Relaxed structures from a DFT study of these cases:
- interstitial O in CoSi2 (Fm-3m)
- a neutral Co vacancy in CoSi2 (Fm-3m)
- O trapped at a vacancy of Co in CoSi2 (Fm-3m)
- a neutral Si vacancy in CoSi2 (Fm-3m)
- O trapped at a vacancy of Si in CoSi2 (Fm-3m)
- O migration by the interstitial mechanism in CoSi2 (Fm-3m)

They can include metastable forms, forms that only their symmetry keeps from distorting, and reference structures, such as a clean host or a free molecule. Many lattices were held, and may come from another functional. Learned potentials proposed many of the starting structures, and made any amorphous part.

A supercell (64 Co, 1 O and 128 Si atoms), relaxed in r2SCAN:
193
Lattice="0 10.6274 10.6274 10.6274 0 10.6274 10.6274 10.6274 0" pbc="T T T"
Si 1.334 1.004 1.325
Si 4.024 4.029 1.323
Si 6.646 6.647 1.334
Si 9.289 9.277 1.335
Co 5.299 2.658 2.652
Co 5.318 7.977 2.659
Co 7.961 10.61 2.668
Co 10.554 13.283 2.73
Si 3.985 1.325 3.985
Si 1.322 4.03 4.024
Si 3.982 3.991 3.982
Si 6.639 3.983 3.987
Si 6.639 6.635 3.982
Si 9.291 6.628 3.996
Si 3.997 6.658 3.997
Si 6.641 9.293 3.997
Si 9.294 9.282 3.986
Si 11.952 9.277 3.997
Si 9.28 11.948 4.007
Si 11.946 11.912 4.021
Co 5.314 0.003 5.314
Co 2.651 2.658 5.298
Co 7.969 2.657 5.315
Co 5.314 5.311 5.314
Co 10.627 5.305 5.32
Co 2.659 7.977 5.318
Co 7.966 7.96 5.319
Co 5.314 10.625 5.315
Co 10.616 10.609 5.323
Co 7.959 13.284 5.325
Si 6.644 1.331 6.645
Si 3.987 3.983 6.639
Si 6.64 3.983 6.64
Si 1.334 6.647 6.646
Si 3.981 6.635 6.639
Si 6.644 6.633 6.644
Si 9.298 6.636 6.642
Si 11.954 6.647 6.641
Si 3.997 9.293 6.641
Si 6.64 9.294 6.641
Si 9.29 9.293 6.646
Si 11.957 9.295 6.643
Si 14.613 9.306 6.642
Si 6.643 11.947 6.644
Si 9.295 11.954 6.642
Si 11.953 11.956 6.64
Si 14.61 11.96 6.635
Si 9.298 14.615 6.646
Si 11.95 14.613 6.637
Si 9.301 3.981 6.65
Co 7.97 0.003 7.971
Co 5.314 2.657 7.97
Co 10.633 2.657 7.987
Co 7.97 5.311 7.971
Co 13.294 5.332 7.962
Co 5.318 7.96 7.966
Co 10.625 7.977 7.967
Co 15.945 7.982 7.966
Co 2.668 10.61 7.962
Co 7.97 10.626 7.97
Co 13.284 10.636 7.964
Co 5.324 13.284 7.96
Co 10.626 13.284 7.966
Co 13.283 15.933 7.965
Co 10.625 18.591 7.966
Si 9.303 1.323 9.303
Si 6.65 3.981 9.302
Si 9.299 3.99 9.3
Si 11.965 4.029 9.264
Si 3.996 6.627 9.292
Si 6.641 6.636 9.299
Si 9.291 6.658 9.291
Si 11.959 6.665 9.287
Si 14.617 6.659 9.299
Si 1.335 9.277 9.289
Si 3.985 9.282 9.295
Si 6.646 9.293 9.29
Si 9.299 9.3 9.3
Si 11.955 9.314 9.293
Si 14.62 9.314 9.288
Si 17.273 9.306 9.303
Si 4.006 11.948 9.281
Si 6.642 11.954 9.295
Si 9.297 11.961 9.297
Si 11.954 11.958 9.295
Si 14.617 11.959 9.299
Si 17.273 11.959 9.298
Si 6.645 14.615 9.298
Si 9.294 14.608 9.294
Si 11.957 14.61 9.298
Si 14.612 14.609 9.295
Si 9.303 17.268 9.303
Si 11.95 17.255 9.289
Co 7.986 2.656 10.633
Co 10.62 5.345 10.622
Co 15.949 5.331 10.617
Co 7.966 7.977 10.626
Co 13.293 8 10.618
Co 5.322 10.61 10.617
Co 10.624 10.636 10.624
Co 15.946 10.636 10.628
Co 2.727 13.284 10.556
Co 7.966 13.284 10.626
Co 13.286 13.284 10.625
Co 10.624 15.933 10.625
Co 15.947 15.932 10.628
Co 7.966 18.591 10.625
Co 13.293 18.568 10.618
Co 10.621 21.225 10.622
Si 11.961 4.311 11.95
Si 14.622 6.664 11.949
Si 4.021 11.913 11.947
O 11.952 2.658 11.957
Si 9.263 4.03 11.966
Si 6.641 6.647 11.954
Si 9.286 6.665 11.96
Si 11.958 6.764 11.959
Si 3.998 9.277 11.952
Si 6.642 9.295 11.958
Si 9.293 9.314 11.955
Si 11.954 9.33 11.954
Si 14.622 9.314 11.961
Si 17.265 9.294 11.95
Si 19.887 11.91 11.962
Si 6.64 11.956 11.953
Si 9.294 11.958 11.954
Si 11.958 11.964 11.958
Si 14.613 11.958 11.955
Si 17.275 11.955 11.961
Si 6.637 14.613 11.951
Si 9.298 14.61 11.957
Si 11.953 14.604 11.954
Si 14.616 14.61 11.958
Si 17.272 14.612 11.959
Si 11.957 17.239 11.957
Si 9.289 17.255 11.951
Si 14.618 17.255 11.957
Si 11.953 19.805 11.954
Co 13.291 5.344 13.291
Co 10.618 8 13.294
Co 7.964 10.636 13.285
Co 13.286 10.635 13.287
Co 10.624 13.284 13.287
Co 15.945 13.284 13.286
Co 7.965 15.933 13.284
Co 13.287 15.932 13.287
Co 18.588 15.959 13.296
Co 10.618 18.568 13.293
Co 15.945 18.591 13.286
Co 13.291 21.225 13.291
Si 9.298 6.659 14.617
Si 11.949 6.664 14.622
Si 6.642 9.306 14.613
Si 9.288 9.314 14.621
Si 11.96 9.314 14.623
Si 14.608 9.3 14.609
Si 6.634 11.96 14.611
Si 9.299 11.96 14.617
Si 11.954 11.958 14.613
Si 14.617 11.96 14.617
Si 17.265 11.953 14.614
Si 9.294 14.609 14.612
Si 11.957 14.61 14.617
Si 14.614 14.607 14.614
Si 17.269 14.615 14.617
Si 19.905 14.621 14.631
Si 11.956 17.255 14.618
Si 14.611 17.269 14.612
Si 17.265 17.276 14.622
Si 14.62 19.912 14.62
Co 7.965 7.982 15.946
Co 10.628 10.637 15.947
Co 13.285 13.285 15.945
Co 15.94 15.943 15.941
Co 13.286 18.592 15.945
Co 21.244 15.958 15.95
Si 9.303 9.306 17.273
Si 11.95 9.295 17.266
Si 9.297 11.959 17.273
Si 11.961 11.956 17.275
Si 14.613 11.953 17.266
Si 11.958 14.613 17.272
Si 14.616 14.615 17.27
Si 17.267 14.621 17.268
Si 14.621 17.276 17.266
Si 17.271 17.274 17.271
Si 19.914 17.275 17.27
Si 17.267 19.936 17.268
Co 18.597 15.943 18.597
Si 11.961 11.911 19.887
Si 14.63 14.62 19.905
Si 17.27 17.275 19.915
Si 19.915 19.911 19.915

A supercell (64 Co, 1 O and 128 Si atoms), relaxed in r2SCAN:
193
Lattice="0 10.6274 10.6274 10.6274 0 10.6274 10.6274 10.6274 0" pbc="T T T"
Co 7.947 7.946 0.005
Si 1.236 1.235 1.284
Si 4.032 4.03 1.288
Si 6.634 6.633 1.337
Si 9.255 9.253 1.365
Co 2.648 0.095 2.64
Co 0.097 2.647 2.64
Co 2.686 2.685 2.634
Co 5.258 2.672 2.676
Co 2.675 5.257 2.676
Co 7.969 5.31 2.663
Co 5.311 7.968 2.662
Co 10.638 7.972 2.663
Co 7.974 10.637 2.663
Si 6.65 3.997 4
Si 3.998 6.649 4
Si 6.648 6.647 3.992
Si 9.298 6.647 3.985
Si 6.648 9.297 3.984
Si 9.299 9.298 3.99
Si 11.962 9.306 3.981
Si 9.308 11.961 3.98
Si 4.051 1.27 4.067
Si 1.271 4.05 4.066
Si 4.056 4.055 4.07
Si 11.896 11.895 4.063
Co 2.657 2.656 5.25
Co 10.622 5.322 5.31
Co 2.658 7.965 5.306
Co 7.978 7.977 5.318
Co 13.28 7.974 5.308
Co 5.323 10.621 5.309
Co 10.609 10.608 5.344
Co 7.976 13.28 5.307
Co 5.343 5.342 5.356
Si 6.643 1.333 6.647
Si 9.292 3.988 6.636
Si 1.334 6.641 6.647
Si 11.965 6.641 6.645
Si 3.989 9.291 6.635
Si 11.954 9.291 6.65
Si 6.643 11.964 6.644
Si 9.293 11.953 6.65
Si 14.611 11.954 6.645
Si 11.955 14.61 6.645
Si 3.988 3.987 6.65
Si 6.651 3.983 6.654
Si 3.984 6.65 6.654
Si 9.301 6.642 6.651
Si 6.665 6.665 6.666
Si 6.643 9.3 6.651
Si 9.291 9.29 6.667
Si 14.613 9.294 6.651
Si 11.962 11.961 6.652
Si 9.295 14.612 6.651
Co 7.977 5.314 7.983
Co 5.315 7.976 7.983
Co 10.634 7.969 7.981
Co 7.971 10.633 7.981
Co 13.287 10.633 7.968
Co 18.584 10.624 7.963
Co 10.634 13.287 7.967
Co 15.932 13.285 7.969
Co 13.285 15.931 7.969
Co 10.625 18.583 7.963
Si 11.87 4.085 9.183
Si 4.087 11.869 9.181
Si 9.268 1.32 9.297
Si 6.64 3.982 9.303
Si 9.272 3.97 9.29
Si 3.983 6.639 9.303
Si 6.641 6.641 9.304
Si 9.308 6.64 9.316
Si 11.959 6.668 9.291
Si 14.614 6.65 9.296
Si 1.321 9.267 9.296
Si 3.971 9.272 9.29
Si 6.641 9.307 9.316
Si 9.298 9.297 9.3
Si 11.965 9.307 9.305
Si 14.608 9.293 9.297
Si 17.256 9.292 9.299
Si 6.669 11.958 9.29
Si 9.308 11.964 9.305
Si 11.952 11.951 9.3
Si 14.616 11.956 9.304
Si 17.259 11.954 9.295
Si 6.651 14.613 9.295
Si 9.294 14.607 9.297
Si 11.957 14.615 9.304
Si 14.612 14.611 9.304
Si 9.293 17.255 9.299
Si 11.955 17.258 9.295
Co 5.317 5.316 10.627
Co 10.67 5.268 10.619
Co 7.973 7.973 10.634
Co 13.287 7.962 10.639
Co 10.624 10.624 10.63
Co 15.94 10.627 10.627
Co 5.269 10.669 10.619
Co 7.963 13.286 10.639
Co 13.283 13.282 10.627
Co 18.605 13.281 10.638
Co 10.627 15.939 10.627
Co 13.281 18.604 10.638
Si 9.305 6.631 11.94
Si 6.632 9.305 11.94
Si 19.928 11.941 11.948
Si 14.609 17.259 11.95
Si 11.942 19.926 11.948
Si 9.29 3.972 11.968
Si 11.873 4.116 12.035
Si 6.645 6.644 11.963
Si 14.614 6.649 11.976
Si 11.971 6.664 11.977
Si 3.973 9.289 11.968
Si 9.301 9.3 11.966
Si 11.954 9.303 11.955
Si 14.618 9.302 11.962
Si 17.261 9.296 11.961
Si 4.117 11.871 12.035
Si 6.665 11.97 11.977
Si 9.304 11.953 11.955
Si 11.958 11.957 11.956
Si 14.611 11.952 11.953
Si 17.266 11.953 11.959
Si 6.65 14.613 11.976
Si 9.302 14.617 11.961
Si 11.953 14.61 11.953
Si 14.616 14.615 11.955
Si 17.26 14.609 11.95
Si 9.297 17.259 11.961
Si 11.954 17.265 11.959
Co 7.978 5.301 13.278
Co 5.302 7.977 13.278
Co 10.633 7.962 13.282
Co 7.963 10.632 13.282
Co 13.285 10.626 13.28
Co 10.627 13.285 13.28
Co 15.942 13.284 13.281
Co 13.285 15.941 13.281
Si 9.294 6.646 14.606
Si 11.96 6.644 14.616
Si 6.646 9.293 14.606
Si 9.297 9.296 14.602
Si 11.957 9.302 14.613
Si 14.611 9.301 14.609
Si 11.95 11.949 14.598
Si 6.645 11.958 14.617
Si 9.303 11.956 14.613
Si 14.62 11.951 14.605
Si 17.262 11.956 14.608
Si 9.302 14.61 14.61
Si 11.952 14.619 14.605
Si 14.61 14.609 14.599
Si 17.272 14.613 14.611
Si 19.93 14.599 14.606
Si 11.957 17.261 14.608
Si 14.614 17.271 14.611
Si 17.268 17.267 14.601
Si 14.6 19.929 14.607
Co 7.97 7.969 15.933
Co 10.627 10.626 15.936
Co 7.966 13.284 15.934
Co 13.286 13.285 15.93
Co 15.939 15.938 15.929
Co 21.227 15.962 15.961
Co 15.963 21.226 15.962
Si 14.611 11.942 17.222
Si 11.962 11.961 17.228
Si 11.943 14.61 17.223
Si 14.619 14.618 17.244
Si 9.302 9.301 17.265
Si 11.952 9.284 17.258
Si 9.285 11.951 17.259
Si 17.265 14.603 17.26
Si 14.604 17.263 17.26
Si 17.267 17.266 17.259
Si 19.901 17.27 17.279
Si 17.271 19.9 17.28
Co 13.288 10.637 18.591
Co 10.638 13.287 18.592
Co 15.91 13.289 18.609
Co 13.291 15.908 18.61
Co 18.584 15.931 18.596
Co 15.932 18.583 18.596
Si 11.785 11.784 19.779
Si 14.623 14.621 19.934
Si 17.26 17.258 19.922
Si 19.865 19.863 19.879
O 12.528 12.525 21.104
Co 15.934 15.933 21.249
Co 21.144 21.143 21.233

A supercell (64 Co, 1 O and 128 Si atoms), relaxed in r2SCAN:
193
Lattice="0 10.6274 10.6274 10.6274 0 10.6274 10.6274 10.6274 0" pbc="T T T"
Co 7.951 7.956 0.003
Si 1.228 1.383 1.191
Si 4.055 4.047 1.302
Si 6.641 6.642 1.337
Si 9.278 9.277 1.339
Co 2.625 0.132 2.569
Co 2.664 2.7 2.578
Co 0.076 2.673 2.655
Co 5.248 2.673 2.667
Co 2.681 5.276 2.685
Co 7.972 5.312 2.659
Co 5.315 7.977 2.662
Si 4.038 1.273 4.035
Si 6.643 4 3.99
Si 9.303 6.644 3.982
Si 4.002 6.662 4.005
Si 6.65 6.651 3.988
Si 6.656 9.301 3.986
Si 9.3 9.298 3.98
Si 11.966 9.316 3.961
Si 11.887 11.896 4.039
Si 9.306 11.964 3.981
Si 1.27 4.062 4.079
Si 4.057 4.058 4.065
Co 2.653 2.655 5.225
Co 7.948 2.655 5.293
Co 10.63 5.32 5.312
Co 2.661 7.977 5.315
Co 7.986 7.973 5.315
Co 13.271 7.968 5.309
Co 5.323 10.622 5.309
Co 10.614 10.604 5.335
Co 7.976 13.283 5.307
Co 5.343 5.347 5.351
Si 6.627 1.323 6.635
Si 3.985 3.987 6.639
Si 6.645 3.983 6.65
Si 9.27 4.001 6.614
Si 3.989 9.303 6.645
Si 6.649 9.298 6.643
Si 11.951 9.289 6.65
Si 14.605 9.29 6.648
Si 6.656 11.955 6.637
Si 9.298 11.951 6.642
Si 11.963 11.961 6.639
Si 14.603 11.956 6.632
Si 9.296 14.617 6.649
Si 11.956 14.611 6.641
Si 9.306 6.638 6.652
Si 11.974 6.608 6.672
Si 1.335 6.652 6.652
Si 3.984 6.65 6.653
Si 6.669 6.664 6.662
Si 9.301 9.284 6.664
Co 7.976 5.313 7.984
Co 0.001 7.969 7.969
Co 5.319 7.974 7.975
Co 10.642 7.959 7.983
Co 7.983 10.626 7.975
Co 13.284 10.636 7.962
Co 18.568 10.613 7.961
Co 5.316 13.284 7.97
Co 10.636 13.286 7.959
Co 15.926 13.282 7.96
Co 13.285 15.929 7.965
Si 4.106 11.888 9.198
Si 9.246 1.316 9.282
Si 11.866 3.902 9.329
Si 6.637 3.98 9.299
Si 9.288 3.965 9.286
Si 3.985 6.639 9.297
Si 6.641 6.639 9.304
Si 9.308 6.635 9.318
Si 11.954 6.646 9.305
Si 14.604 6.639 9.299
Si 1.334 9.263 9.3
Si 3.981 9.269 9.287
Si 6.651 9.3 9.304
Si 9.304 9.29 9.301
Si 11.965 9.303 9.302
Si 14.603 9.294 9.293
Si 17.247 9.285 9.296
Si 6.681 11.951 9.287
Si 9.312 11.964 9.302
Si 11.95 11.952 9.297
Si 14.613 11.955 9.3
Si 17.251 11.954 9.291
Si 6.667 14.618 9.294
Si 9.301 14.608 9.294
Si 11.956 14.613 9.303
Si 14.612 14.61 9.299
Si 9.297 17.266 9.301
Si 11.956 17.259 9.293
O 12.32 2.308 10.278
Co 5.314 5.314 10.625
Co 10.661 5.275 10.633
Co 7.97 7.973 10.633
Co 13.286 7.962 10.635
Co 10.627 10.623 10.628
Co 15.935 10.625 10.623
Co 5.295 10.65 10.612
Co 7.97 13.286 10.638
Co 13.284 13.282 10.624
Co 18.601 13.279 10.634
Co 5.316 15.939 10.622
Co 10.628 15.94 10.624
Co 13.285 18.601 10.635
Si 9.297 6.64 11.947
Si 6.633 9.298 11.944
Si 14.607 17.257 11.949
Si 11.94 19.922 11.94
Si 9.262 3.979 11.97
Si 6.636 6.648 11.964
Si 11.965 6.689 11.977
Si 14.621 6.658 11.973
Si 3.974 9.297 11.958
Si 9.299 9.303 11.964
Si 11.953 9.306 11.956
Si 14.618 9.303 11.96
Si 17.266 9.301 11.957
Si 4.099 11.913 11.963
Si 6.66 11.971 11.971
Si 9.305 11.951 11.954
Si 11.957 11.96 11.954
Si 14.612 11.954 11.953
Si 17.262 11.953 11.956
Si 19.928 11.951 11.951
Si 6.656 14.612 11.973
Si 9.307 14.619 11.96
Si 11.952 14.609 11.952
Si 14.614 14.613 11.955
Si 17.255 14.609 11.951
Si 9.299 17.266 11.956
Si 11.955 17.267 11.956
Si 11.811 4.194 12.119
Co 10.628 7.971 13.288
Co 7.957 10.632 13.28
Co 13.285 10.628 13.279
Co 18.606 10.639 13.283
Co 10.627 13.283 13.281
Co 15.942 13.284 13.284
Co 13.284 15.939 13.28
Co 18.592 15.937 13.284
Co 10.638 18.6 13.286
Co 15.916 18.608 13.28
Si 9.288 6.65 14.609
Si 11.96 6.658 14.625
Si 6.638 9.292 14.605
Si 9.287 9.298 14.603
Si 11.96 9.306 14.613
Si 14.613 9.305 14.609
Si 11.948 11.948 14.599
Si 6.63 11.956 14.607
Si 9.299 11.954 14.608
Si 14.619 11.952 14.608
Si 17.265 11.955 14.607
Si 9.3 14.61 14.609
Si 11.954 14.616 14.61
Si 14.607 14.608 14.601
Si 17.262 14.618 14.618
Si 19.919 14.615 14.617
Si 11.953 17.258 14.605
Si 14.608 17.269 14.614
Si 17.251 17.269 14.607
Si 14.574 19.937 14.585
Co 10.624 10.618 15.934
Co 13.285 13.283 15.934
Co 15.921 15.94 15.944
Co 18.588 18.599 15.934
Co 15.937 21.223 15.943
Co 21.227 15.976 15.968
Si 9.25 11.927 17.231
Si 14.619 11.948 17.23
Si 11.954 11.96 17.221
Si 11.931 14.589 17.248
Si 9.297 9.298 17.268
Si 11.959 9.299 17.268
Si 14.614 14.604 17.256
Si 17.271 14.61 17.258
Si 14.569 17.233 17.289
Si 17.262 17.267 17.262
Si 19.902 17.284 17.283
Si 17.25 19.899 17.273
Co 10.574 13.269 18.53
Co 13.294 10.659 18.616
Co 18.591 15.94 18.596
Co 15.914 18.572 18.593
Co 13.26 15.821 18.689
Si 11.748 11.785 19.736
Si 14.686 14.609 19.928
Si 17.262 17.266 19.921
Si 19.881 19.891 19.901
Co 21.211 21.197 21.233

A supercell (64 Co, 1 O and 128 Si atoms), relaxed in r2SCAN:
193
Lattice="0 10.6274 10.6274 10.6274 0 10.6274 10.6274 10.6274 0" pbc="T T T"
Co 7.964 7.963 0.01
Co 10.624 10.624 0.003
Si 3.858 4.1 1.18
Si 1.287 1.329 1.318
Si 6.636 6.661 1.328
Si 9.297 9.299 1.333
Co 2.701 5.277 2.639
Co 5.315 7.964 2.667
Co 10.63 7.972 2.658
Co 7.97 10.628 2.656
Co 10.633 13.284 2.668
Si 3.881 1.228 4.035
Si 1.318 3.978 3.999
Si 3.884 4.086 4.037
Si 9.297 6.639 3.972
Si 3.998 6.657 4.004
Si 6.639 6.667 3.995
Si 6.649 9.309 3.989
Si 9.297 9.297 3.984
Si 11.964 9.302 3.97
Si 9.295 11.955 3.986
Si 11.943 11.962 3.994
Si 6.786 4.131 4.095
Co 5.319 2.657 5.131
Co 5.313 0.065 5.338
Co 2.728 2.658 5.336
Co 7.909 2.659 5.34
Co 0.01 5.31 5.303
Co 5.315 5.252 5.341
Co 2.665 7.965 5.307
Co 7.97 7.967 5.311
Co 10.639 10.63 5.303
Co 7.972 13.283 5.311
Si 9.307 6.644 6.636
Si 11.956 6.648 6.636
Si 1.327 6.653 6.638
Si 3.984 6.651 6.65
Si 3.987 9.304 6.641
Si 6.639 9.299 6.633
Si 9.307 9.3 6.632
Si 11.952 9.288 6.634
Si 14.612 9.291 6.649
Si 11.96 11.95 6.642
Si 6.65 11.952 6.635
Si 9.299 11.95 6.629
Si 9.303 14.617 6.633
Si 11.957 14.619 6.641
Si 6.71 1.263 6.731
Si 9.312 3.993 6.657
Si 3.924 4.052 6.723
Si 6.711 4.055 6.733
Si 6.651 6.653 6.656
Si 14.549 11.891 6.721
Co 5.317 2.658 7.875
Co 10.647 13.283 7.948
Co 10.627 2.657 7.968
Co 8.003 5.347 8.004
Co 13.28 5.318 7.965
Co 5.316 7.969 7.965
Co 10.628 7.976 7.97
Co 7.974 10.617 7.962
Co 13.262 10.598 7.997
Co 13.26 15.972 7.997
Si 9.308 1.329 9.309
Si 6.647 3.99 9.301
Si 9.306 3.986 9.306
Si 11.953 3.984 9.295
Si 6.641 6.65 9.308
Si 11.956 6.64 9.299
Si 14.616 6.648 9.294
Si 3.991 6.651 9.309
Si 9.317 6.665 9.323
Si 1.33 9.302 9.299
Si 3.984 9.291 9.29
Si 6.64 9.3 9.297
Si 9.296 9.297 9.306
Si 11.945 9.287 9.316
Si 14.613 9.291 9.306
Si 17.27 9.292 9.311
Si 9.342 11.925 9.258
Si 3.99 11.954 9.251
Si 6.652 11.958 9.273
Si 11.955 11.953 9.304
Si 14.62 11.96 9.297
Si 17.268 11.956 9.298
Si 6.656 14.608 9.275
Si 9.338 14.642 9.254
Si 11.958 14.615 9.307
Si 14.616 14.611 9.294
Si 9.295 17.271 9.306
Si 11.937 17.283 9.311
Co 8.052 13.284 10.542
Co 7.963 2.657 10.619
Co 10.63 5.316 10.634
Co 7.966 7.978 10.639
Co 13.283 7.973 10.632
Co 5.309 10.645 10.637
Co 10.632 10.625 10.638
Co 15.942 10.64 10.621
Co 2.679 13.282 10.635
Co 13.299 13.285 10.62
Co 5.31 15.922 10.638
Co 10.628 15.944 10.636
Co 15.941 15.931 10.622
Co 13.28 18.594 10.628
Si 3.853 11.835 11.807
Si 6.723 11.922 11.836
Si 6.725 14.647 11.835
Si 11.916 3.981 11.943
Si 14.618 6.682 11.939
Si 3.992 9.256 11.942
Si 9.311 11.966 11.939
Si 9.314 14.601 11.943
Si 9.294 3.984 11.956
Si 6.64 6.64 11.957
Si 9.296 6.643 11.957
Si 11.962 6.641 11.966
Si 6.63 9.28 11.95
Si 9.297 9.308 11.969
Si 11.959 9.299 11.962
Si 14.621 9.309 11.957
Si 17.264 9.302 11.954
Si 11.966 11.964 11.957
Si 14.611 11.954 11.956
Si 17.275 11.96 11.959
Si 19.916 11.956 11.952
Si 11.959 14.607 11.952
Si 14.616 14.616 11.959
Si 17.269 14.61 11.955
Si 9.293 17.261 11.965
Si 11.962 17.27 11.963
Si 14.614 17.26 11.951
Si 11.956 19.925 11.96
O 5.917 13.286 12.529
Co 7.971 5.313 13.281
Co 10.632 7.969 13.287
Co 13.287 10.629 13.284
Co 2.696 10.66 13.266
Co 7.929 10.667 13.269
Co 10.622 13.284 13.292
Co 15.943 13.284 13.281
Co 7.931 15.902 13.269
Co 13.286 15.939 13.283
Co 15.942 18.603 13.295
Si 9.301 6.643 14.614
Si 11.964 6.636 14.595
Si 6.639 9.275 14.624
Si 9.293 9.303 14.594
Si 11.959 9.302 14.618
Si 14.61 9.305 14.609
Si 9.323 11.966 14.623
Si 11.963 11.952 14.609
Si 14.616 11.96 14.614
Si 17.268 11.954 14.609
Si 9.322 14.604 14.62
Si 11.968 14.617 14.614
Si 14.61 14.608 14.609
Si 17.273 14.615 14.614
Si 19.917 14.612 14.608
Si 11.954 17.266 14.613
Si 14.614 17.262 14.612
Si 17.27 17.258 14.609
Si 14.619 19.911 14.624
Si 6.786 11.813 14.72
Co 7.968 7.975 15.937
Co 10.622 10.633 15.935
Co 15.941 10.627 15.936
Co 13.282 13.284 15.939
Co 10.624 15.936 15.935
Co 15.94 15.941 15.937
Co 13.291 18.602 15.932
Si 9.307 9.297 17.266
Si 11.951 9.293 17.26
Si 14.607 11.949 17.255
Si 9.308 11.952 17.279
Si 11.961 11.956 17.269
Si 11.956 14.612 17.264
Si 14.611 14.618 17.26
Si 17.271 14.613 17.256
Si 14.608 17.264 17.263
Si 17.268 17.27 17.264
Si 19.929 17.267 17.255
Si 17.271 19.916 17.277
Co 13.281 10.623 18.591
Co 15.945 13.284 18.585
Co 18.598 15.949 18.586
Co 15.941 18.6 18.591
Co 21.249 18.593 18.594
Co 18.627 21.224 18.628
Si 11.949 11.954 19.918
Si 14.612 14.612 19.877
Si 17.264 17.267 19.92
Si 19.938 19.904 19.945
